Formula, Case, Theory, Remark, Result
amorphous InGaZnO4 of low density (5.53 g/cm³), "O atom (bonded to 2 In and 1 Zn; 3.09 Å from the defect) at an O vacancy (charge 0; the missing O was bonded to 3 In and 1 Zn; nearest metals In at 1.7 Å, Zn at 2.0 Å, In at 2.5 Å, In at 2.9 Å and In at 2.9 Å)", LAK on r²SCAN geometries, such values missed their lab check; a learned potential made the glass, C_Q(¹⁷O) 5.24 MHz
amorphous In-Ga-Zn oxide (In:Ga:Zn = 1:3:6), "O atom (bonded to 1 Ga and 2 Zn; 3.07 Å from the defect) at an O vacancy holding two H (charge +2; as one H on metal and a hydroxyl; the missing O was bonded to 1 Ga and 3 Zn; nearest metals Ga at 1.8 Å, Zn at 2.1 Å, Zn at 2.3 Å, Zn at 2.8 Å and Zn at 3.3 Å)", HSE06 on r²SCAN geometries, such values missed their lab check; a learned potential made the glass; the structure isn't a minimum in HSE06, C_Q(¹⁷O) 4.33 MHz
am-In2O3, "O atom (bonded to 4 In; 2.82 Å from the defect) at an O vacancy holding two H (charge 0; as two H on metals; the missing O was bonded to 4 In; nearest metals In at 2.0 Å, In at 2.2 Å, In at 2.3 Å, In at 2.6 Å and In at 3.7 Å)", r2SCAN meta-GGA, such values missed their lab check; a learned potential made the glass, C_Q(¹⁷O) 1.98 MHz; EFG asymmetry parameter η 0.75
a-In–Ga–Zn–O with cation ratio In:Ga:Zn = 4:2:3, "O atom (bonded to 1 In, 1 Ga and 1 Zn; 3.32 Å from the defect) at an O vacancy holding one H (charge -1; as H on metal; the missing O was bonded to 2 In and 1 Ga; nearest metals Ga at 1.7 Å, In at 2.1 Å, Zn at 2.7 Å, In at 3.4 Å and Zn at 3.5 Å)", r2SCAN meta-GGA, "such values missed their lab check; a learned potential made the glass; it may ionize in a larger cell; metals trap two of the electrons, and in HSE06 such forms are almost never as stable as charge +1; includes a lasting rearrangement of the glass", C_Q(¹⁷O) 6.51 MHz; EFG asymmetry parameter η 0.15
a-In–Ga–Zn–O with cation ratio In:Ga:Zn = 3:1:1, "O atom (neighbours Ga at 1.83 Å (which has 4 O), Zn at 1.86 Å (4 O), In at 2.04 Å (5 O); 3.11 Å from the defect) at an O vacancy (charge 0; the missing O was bonded to 1 In and 3 Zn; nearest metals In at 1.2 Å, Zn at 2.0 Å, Zn at 2.4 Å, Zn at 2.8 Å and Zn at 3.3 Å)", HSE06 on r²SCAN geometries, such values missed their lab check; a learned potential made the glass, C_Q(¹⁷O) 5.33 MHz; EFG asymmetry parameter η 0.27
amorphous In-Zn oxide (In:Zn = 1:1), "O atom (bonded to 1 In and 3 Zn; 3.35 Å from the defect) at interstitial H (charge +1; as a hydroxyl; nearest metals Zn at 2.3 Å, Zn at 2.5 Å, In at 2.7 Å, Zn at 2.7 Å and In at 2.9 Å)", r2SCAN meta-GGA, such values missed their lab check; a learned potential made the glass; includes a lasting rearrangement of the glass, C_Q(¹⁷O) -1.78 MHz; EFG asymmetry parameter η 0.78
amorphous In-Ga-Zn oxide (In:Ga:Zn = 3:1:2), "O atom (bonded to 2 In and 1 Zn; 2.94 Å from the defect) at an O vacancy holding two H (charge 0; as two H on metals; the missing O was bonded to 1 In, 1 Ga and 2 Zn; nearest metals Zn at 1.9 Å, Ga at 1.9 Å, Zn at 2.2 Å, In at 2.8 Å and Ga at 3.4 Å)", LAK on r²SCAN geometries, such values missed their lab check; a learned potential made the glass, C_Q(¹⁷O) 4.08 MHz